DFT results

## Cu2AuGaSe4 [I-42m], +2% biaxial strain in the (100) plane, other dimensions held
PBEsol+DMFT results
theoretical band-gap energy: 0.00 eV

## rhombohedral Y2Al3BN6 [R3]
HSE06 results
theoretical band-gap energy: 3.80 eV

## PbS3 [P21/m], at 1.5 GPa
r2SCANh results
remark: doubtful
theoretical band-gap energy: 0.49 eV

## orthorhombic Y5PAs4 [Immm], ε_biax = +2.4% in the (001) plane, all other strains zero
r2SCAN results
theoretical band-gap energy: 0.00 eV

## orthorhombic Co7Ni5 [Pmm2], +3% uniaxial deformation along [001], cell otherwise fixed
PBEsol results
theoretical band-gap energy: 0.00 eV

## Co2PdPtNi8 [C2/m]
PBEsol+DMFT results
theoretical band-gap energy: 0.00 eV

## Au2I4BrCl [Pm], on the lattice of Cu2I4BrCl
HSE06 results
theoretical band-gap energy: 1.78 eV

## NiAs-type barium oxide, 16 GPa
DD-PBE0 results
theoretical band-gap energy: 4.00 eV
expt.: BaO (Fm-3m) at ambient pressure: band gap = 4.2 eV (single crystal)

## In2SnI4 [C2/m]
LDA results
theoretical band-gap energy: 1.28 eV

## monoclinic In2Ga3P5 [Cm], uniaxial strain ε = +2.4% along [010]
PBEsol results
theoretical band-gap energy: 1.06 eV
expt.: Ga0.6In0.4P (alloy, F-43m): band gap = 1.85 eV (approximate, 30-35 nm film made by In ion implantation into GaP(111) and annealing)

## Ga7N3As3Sb [Imm2], +2% uniaxial strain along [100]
HSE06 results
theoretical band-gap energy: 0.00 eV

## orthorhombic Ca2BiPO6 [Cmc2_1]
mBJ results
theoretical band-gap energy: 4.85 eV